DFT results

Formula & Space group & Case & Method & CBM effective mass [mₑ] \\
\hline
Sn$_2$ZrS$_5$Se & #156 & cell parameters taken from Sn$_2$PtS$_5$Se & GLLB-SC & 0.62 \\